{"formula": "V8Si3Te7", "sg": "Amm2", "xc": "DFT (PBEsol)", "density [g/cm³]": 5.91, "energy above competing phases [meV/atom]": 102, "states at Fermi level [per eV per atom]": 0.26}
{"formula": "Li2Pt8Cu5", "sg": "P2/m", "xc": "DFT (r2SCAN)", "density [g/cm³]": 15.26, "energy above competing phases [meV/atom]": 36, "cohesive energy [eV/atom]": 4.83, "states at Fermi level [per eV per atom]": 0.42}
{"formula": "Na16Hg3Te8", "sg": "P4/mmm", "xc": "r2SCAN+rVV10", "density [g/cm³]": 4.15, "cohesive energy [eV/atom]": 2.44}
{"formula": "Zr6SiSb2", "sg": "P-6", "xc": "DFT (r2SCAN)", "density [g/cm³]": 6.91, "energy above competing phases [meV/atom]": 100, "cohesive energy [eV/atom]": 5.59, "states at Fermi level [per eV per atom]": 0.37}
{"formula": "LiBaAgSnS4", "sg": "I-4", "xc": "r2SCAN+rVV10", "density [g/cm³]": 4.31, "energy above competing phases [meV/atom]": 3, "cohesive energy [eV/atom]": 4.04}
{"formula": "CdZn2O3", "sg": "Cmc21", "xc": "r2SCAN+rVV10", "density [g/cm³]": 6.21, "energy above competing phases [meV/atom]": 35, "cohesive energy [eV/atom]": 3.72}
{"formula": "V4Si5As3", "sg": "P4mm", "xc": "DFT (r2SCAN)", "density [g/cm³]": 5.60, "energy above competing phases [meV/atom]": 51, "cohesive energy [eV/atom]": 4.63, "states at Fermi level [per eV per atom]": 0.35}
{"formula": "LaCu3O4", "sg": "Pm-3n", "xc": "DFT (r2SCAN)", "density [g/cm³]": 6.89, "energy above competing phases [meV/atom]": 65, "cohesive energy [eV/atom]": 4.95, "states at Fermi level [per eV per atom]": 0.34}
{"formula": "Hf3Os2Au2", "sg": "I4/mmm", "xc": "DFT (r2SCAN)", "density [g/cm³]": 17.77, "energy above competing phases [meV/atom]": 61, "cohesive energy [eV/atom]": 6.67, "states at Fermi level [per eV per atom]": 0.26}
{"formula": "TaMoC", "sg": "C2/m", "xc": "DFT (r2SCAN)", "density [g/cm³]": 12.16, "energy above competing phases [meV/atom]": 54, "cohesive energy [eV/atom]": 7.48, "states at Fermi level [per eV per atom]": 0.37}
{"formula": "ThMg34B70", "sg": "P6/m", "xc": "DFT (r2SCAN)", "density [g/cm³]": 2.96, "energy above competing phases [meV/atom]": 26, "cohesive energy [eV/atom]": 4.91, "states at Fermi level [per eV per atom]": 0.22}
{"formula": "ZnNi12O6(OH)10F4", "sg": "C2/m", "xc": "r2SCAN+U", "density [g/cm³]": 4.99}
{"formula": "Mo8Si15As", "sg": "P4mm", "xc": "DFT (r2SCAN)", "density [g/cm³]": 6.48, "energy above competing phases [meV/atom]": 34, "cohesive energy [eV/atom]": 5.34, "states at Fermi level [per eV per atom]": 0.15}
{"formula": "WAlSi", "sg": "P4/nmm", "xc": "DFT (r2SCAN)", "density [g/cm³]": 9.25, "energy above competing phases [meV/atom]": 51, "cohesive energy [eV/atom]": 5.61, "states at Fermi level [per eV per atom]": 0.60}
{"formula": "CsNa2Li9Si12O30", "sg": "P-1", "xc": "r2SCAN+rVV10", "density [g/cm³]": 2.51, "cohesive energy [eV/atom]": 5.78}
{"formula": "Sc3Co", "sg": "Pnma", "xc": "DFT (r2SCAN)", "density [g/cm³]": 3.99, "energy above competing phases [meV/atom]": 22, "cohesive energy [eV/atom]": 4.32, "states at Fermi level [per eV per atom]": 0.98}
{"formula": "PtZnAl4As4", "sg": "I-4", "xc": "DFT (r2SCAN)", "density [g/cm³]": 4.92, "energy above competing phases [meV/atom]": 194, "cohesive energy [eV/atom]": 3.75}
{"formula": "CuZnS2", "sg": "I-42d", "xc": "DFT (r2SCAN)", "density [g/cm³]": 4.36, "energy above competing phases [meV/atom]": 66, "cohesive energy [eV/atom]": 3.39, "states at Fermi level [per eV per atom]": 0.74}
{"formula": "Ca2Pt", "sg": "Fd-3m", "xc": "r2SCAN+rVV10", "density [g/cm³]": 4.83, "cohesive energy [eV/atom]": 4.13, "states at Fermi level [per eV per atom]": 0.523}
{"formula": "Pm32PN31", "sg": "Cm", "xc": "DFT (r2SCAN)", "density [g/cm³]": 7.87, "energy above competing phases [meV/atom]": 26}
{"formula": "NiMoN2", "sg": "P-6m2", "xc": "DFT (r2SCAN)", "density [g/cm³]": 6.94, "cohesive energy [eV/atom]": 5.12, "states at Fermi level [per eV per atom]": 0.686}
{"formula": "Ca2ZnO3", "sg": "Cmc21", "xc": "DFT (r2SCAN)", "density [g/cm³]": 3.65, "energy above competing phases [meV/atom]": 99, "cohesive energy [eV/atom]": 4.94}
{"formula": "K8Na7MoC16", "sg": "Pm", "xc": "DFT (r2SCAN)", "density [g/cm³]": 2.15, "energy above competing phases [meV/atom]": 243, "cohesive energy [eV/atom]": 4.23}
{"formula": "TiNb12Se25", "sg": "Pm", "xc": "r2SCAN+rVV10", "density [g/cm³]": 5.27, "energy above competing phases [meV/atom]": 50, "cohesive energy [eV/atom]": 5.04, "states at Fermi level [per eV per atom]": 0.31}
{"formula": "KZr4AlC2O2", "sg": "P63/mmc", "xc": "DFT (r2SCAN)", "density [g/cm³]": 5.31, "cohesive energy [eV/atom]": 6.44, "states at Fermi level [per eV per atom]": 0.285}
{"formula": "Sc3Si2S", "sg": "Pmmn", "xc": "DFT (r2SCAN)", "density [g/cm³]": 3.44, "cohesive energy [eV/atom]": 5.35, "states at Fermi level [per eV per atom]": 0.543}
{"formula": "Lu2Nb3N", "sg": "P4/nmm", "xc": "DFT (r2SCAN)", "density [g/cm³]": 9.84, "energy above competing phases [meV/atom]": 37, "cohesive energy [eV/atom]": 6.11, "states at Fermi level [per eV per atom]": 0.96}
{"formula": "Ba2MnPd2", "sg": "P-3m1", "xc": "DFT (r2SCAN)", "density [g/cm³]": 5.37, "energy above competing phases [meV/atom]": 43, "cohesive energy [eV/atom]": 3.55, "states at Fermi level [per eV per atom]": 0.39}
{"formula": "TaSiSb", "sg": "P4/nmm", "xc": "DFT (r2SCAN)", "density [g/cm³]": 10.06, "energy above competing phases [meV/atom]": 67, "cohesive energy [eV/atom]": 5.38, "states at Fermi level [per eV per atom]": 0.20}
{"formula": "Hf2RuOs", "sg": "Fm-3m", "xc": "DFT (r2SCAN)", "density [g/cm³]": 15.86, "energy above competing phases [meV/atom]": -4, "cohesive energy [eV/atom]": 7.61, "states at Fermi level [per eV per atom]": 0.14}
{"formula": "Ta2Fe3Si", "sg": "P63/mmc", "xc": "DFT (r2SCAN)", "density [g/cm³]": 11.71, "energy above competing phases [meV/atom]": -61, "cohesive energy [eV/atom]": 6.14, "states at Fermi level [per eV per atom]": 0.98}
{"formula": "Cs3Ti5O11", "sg": "P21/m", "xc": "DFT (r2SCAN)", "density [g/cm³]": 4.72, "energy above competing phases [meV/atom]": 36, "cohesive energy [eV/atom]": 5.97, "states at Fermi level [per eV per atom]": 0.16}